Computed values

Q: What does HSE06 on r²SCAN geometries give for an O atom (neighbours Zn at 1.91 Å (which has 4 O), In at 2.07 Å (5 O), In at 2.15 Å (4 O); 3.46 Å from the defect) at an O vacancy (charge 0; the missing O was bonded to 3 In and 1 Zn; nearest metals In at 1.9 Å, In at 2.2 Å, Zn at 2.5 Å, In at 2.6 Å and Ga at 3.2 Å) in amorphous In-Ga-Zn oxide (In:Ga:Zn = 4:1:1) (remark: such values missed their lab check; a learned potential made the glass)?
A: The ¹⁷O QCC (C_Q) is 5.14 MHz and the electric field gradient asymmetry parameter is 0.38.

Task: estimate the HSE06 on r²SCAN geometries result for an O atom (bonded to 4 In; to 3 In without the defect; 2.56 Å from the defect) at an O vacancy with one H 3.4 Å away (charge -1; as H on metal; the missing O was bonded to 3 In and 1 Zn; the metals nearest to the vacant site are Zn at 1.6 Å, In at 1.9 Å, In at 1.9 Å, In at 2.8 Å and In at 3.4 Å) in amorphous indium-zinc oxide (1:1 In:Zn) (remark: such values missed their lab check; a learned potential made the glass; it may ionize in a larger cell; metals trap two of the electrons, and in HSE06 such forms are almost never as stable as charge +1).
Answer: ¹⁷O QCC (C_Q) 2.41 MHz

Task: estimate the HSE06 on r²SCAN geometries result for an O atom (bonded to 3 Ga; 3.92 Å from the defect) at an O vacancy (charge +2; the missing O was bonded to 3 Ga; nearest metals Ga at 1.9 Å, Ga at 2.6 Å, Ga at 2.8 Å, Ga at 3.0 Å and Ga at 3.0 Å) in amorphous gallium-zinc oxide (5:1 Ga:Zn) (remark: such values missed their lab check; a learned potential made the glass; includes a lasting rearrangement of the glass).
Answer: ¹⁷O QCC (C_Q) 5.18 MHz

Q: What does HSE06 on r²SCAN geometries give for an O atom (bonded to 3 In and 1 Zn; 3.61 Å from the defect) at an O vacancy (charge +2; the missing O was bonded to 1 In and 3 Zn; nearest metals Zn at 2.2 Å, In at 2.2 Å, Zn at 2.3 Å, Zn at 2.3 Å and In at 2.8 Å) in amorphous In-Ga-Zn-O (In:Ga:Zn = 5:1:3) (remark: such values missed their lab check; a learned potential made the glass)?
A: The ¹⁷O QCC (C_Q) is 2.27 MHz.

Task: estimate the HSE06 on r²SCAN geometries result for an O atom (bonded to 1 In and 3 Zn; 2.81 Å from the defect) at an O vacancy with one H 2.6 Å away (charge -1; as H on metal; the missing O was bonded to 1 Ga and 3 Zn; the metals nearest to the vacant site are Ga at 1.5 Å, Zn at 1.7 Å, Zn at 1.8 Å, Zn at 3.0 Å and Ga at 3.3 Å) in amorphous In-Ga-Zn-O (In:Ga:Zn = 1:3:2) (remark: such values missed their lab check; a learned potential made the glass; metals trap two of the electrons, and in HSE06 such forms are almost never as stable as charge +1).
Answer: ¹⁷O QCC (C_Q) 3.14 MHz

Q: What does HSE06 on r²SCAN geometries give for an O atom (bonded to 3 In and 1 Zn at 2.06 to 2.23 Å) in amorphous In-Ga-Zn-O (In:Ga:Zn = 2:1:2) (defect-free, melt-quenched sample 6) (remark: such values missed their lab check; a learned potential made the glass)?
A: The ¹⁷O QCC (C_Q) is -3.68 MHz.

Task: estimate the HSE06 on r²SCAN geometries result for an O atom (bonded to 2 Ga and 1 Zn at 1.83 to 1.96 Å) in amorphous gallium-zinc oxide (1:1 Ga:Zn) (defect-free, melt-quenched sample 8) (remark: such values missed their lab check; a learned potential made the glass; the sign means little, as η is near 1).
Answer: ¹⁷O QCC (C_Q) 4.95 MHz

Task: estimate the HSE06 on r²SCAN geometries result for an O atom (bonded to 1 In and 2 Ga; 2.96 Å from the defect) at an O vacancy (charge +2; the missing O was bonded to 1 In and 2 Ga; nearest metals Ga at 2.0 Å, Ga at 2.1 Å, In at 2.2 Å, Ga at 3.3 Å and Ga at 3.5 Å) in amorphous indium-gallium oxide (1:2 In:Ga) (remark: such values missed their lab check; a learned potential made the glass).
Answer: ¹⁷O QCC (C_Q) 5.53 MHz